Calculated properties

crystal	symmetry	case	method	remark	ΔEf [eV]
Sn4AsSeS2	P2/m	neutral S on the As site, supercell size: 32 atoms, reference: pure elements	PET-OMat-S (machine-learned potential)	-	-0.9
ordered Cd0.125Hg0.375Zn0.5Te	Pmm2	neutral Te monovacancy (next to 4 Zn), supercell size: 32 atoms, reference: pure elements	r2SCAN+SOC	doubtful: it includes the strain energy of another functional's geometry	3.5